First-principles data

the reaction Co(acac)3* → Co(CH3C(O)CHC(CH2)O)(acac)2* + H* on Si-terminated CoSi2(111) precovered with 5.4 Cl per nm², 1.49 nm² cell, acac: acetylacetonate by optB88-vdW//rev-vdW-DF2 (remark: the same calculation in rev-vdW-DF2 missed its lab check on clean surfaces' barriers) -> activation energy from the adsorbed reactant 1.01 eV, transition-state energy relative to that on the clean surface, both referenced to the gas phase -0.39 eV